Crystal & Space group & Functional & Result \\
\hline
C$_{18}$H$_{16}$N$_{2}$ & P-1, #2 & r2SCAN+rVV10 & elastic constant (C24) -8.8 GPa; elastic constant (C25) 1.4 GPa; elastic constant (C26) -1.2 GPa; elastic constant (C34) -3.8 GPa; elastic constant (C35) -9.1 GPa; elastic constant (C36) 2.9 GPa \\
MgCo$_{2}$RhC & P4/mmm, #123 & r2SCAN meta-GGA & elastic constant (C11) 299 GPa; elastic constant (C12) 112 GPa; elastic constant (C13) 79.9 GPa; elastic constant (C33) 413 GPa; elastic constant (C44) 81.8 GPa; elastic constant (C66) 71.1 GPa \\
TlFeBr4 & Pnna & r2SCAN+U+rVV10 & elastic constant (C44) 3.4 GPa; elastic constant (C55) 5.5 GPa; elastic constant (C66) 9.8 GPa \\
Zr$_{5}$Si & Cmmm, #65 & r2SCAN meta-GGA & elastic constant (C44) 38.5 GPa; elastic constant (C55) 15.4 GPa; elastic constant (C66) 39.2 GPa \\
Cu$_{2}$GeTe$_{3}$ & Cc, #9 & r2SCAN+rVV10 & elastic constant (C46) -7.7 GPa \\
LaAg2Ga2 & I4/mmm & r2SCAN meta-GGA & elastic constant (C11) 138 GPa; elastic constant (C12) 38.4 GPa; elastic constant (C13) 71.0 GPa; elastic constant (C33) 112 GPa; elastic constant (C44) 39.8 GPa; elastic constant (C66) 29.3 GPa \\
NbVS2 & Pnma & r2SCAN meta-GGA & elastic constant (C44) 69.2 GPa; elastic constant (C55) 64.2 GPa; elastic constant (C66) 127 GPa \\
PdSiTe$_{4}$ & C2/m, #12 & r2SCAN+rVV10 & elastic constant (C46) -7.8 GPa \\
K3LiP2O7 & C2221 & r2SCAN meta-GGA & elastic constant (C44) 22.7 GPa; elastic constant (C55) 24.7 GPa; elastic constant (C66) 27.2 GPa \\
LaYMn$_{4}$Ge$_{4}$ & P4/mmm, #123 & r2SCAN meta-GGA & elastic constant (C11) 161 GPa; elastic constant (C12) 37.2 GPa; elastic constant (C13) 49.4 GPa; elastic constant (C33) 140 GPa; elastic constant (C44) 56.4 GPa; elastic constant (C66) 51.1 GPa \\
CuMg2(PO4)2 & P-1 & r2SCAN meta-GGA & elastic constant (C45) -6.4 GPa; elastic constant (C46) 6.0 GPa; elastic constant (C56) -2.0 GPa \\
Cr$_{3}$Mn$_{3}$P$_{2}$ & C2, #5 & r2SCAN meta-GGA & elastic constant (C44) 77.9 GPa; elastic constant (C55) 60.6 GPa; elastic constant (C66) 47.5 GPa; elastic constant (C15) 10.8 GPa; elastic constant (C25) -7.7 GPa; elastic constant (C35) -4.6 GPa \\
LaCu$_{3}$ & R-3m, #166 & r2SCAN meta-GGA & elastic constant (C11) 148 GPa; elastic constant (C12) 66.3 GPa; elastic constant (C13) 52.0 GPa; elastic constant (C33) 116 GPa; elastic constant (C44) 17.6 GPa; elastic constant (C14) 8.7 GPa \\
C12H8N2O5 & C2/c & r2SCAN+rVV10 & elastic constant (C44) 5.2 GPa; elastic constant (C55) 6.4 GPa; elastic constant (C66) 4.6 GPa; elastic constant (C15) 2.4 GPa; elastic constant (C25) -1.5 GPa; elastic constant (C35) 6.0 GPa \\
Cu7Ag & I4/mmm & r2SCAN meta-GGA & elastic constant (C11) 187 GPa; elastic constant (C12) 136 GPa; elastic constant (C13) 135 GPa; elastic constant (C33) 183 GPa; elastic constant (C44) 77.4 GPa; elastic constant (C66) 80.6 GPa \\
Y3Al2Ge4 & C2/m & r2SCAN meta-GGA & elastic constant (C11) 144 GPa; elastic constant (C12) 41.2 GPa; elastic constant (C13) 43.9 GPa; elastic constant (C22) 135 GPa; elastic constant (C23) 69.1 GPa; elastic constant (C33) 127 GPa \\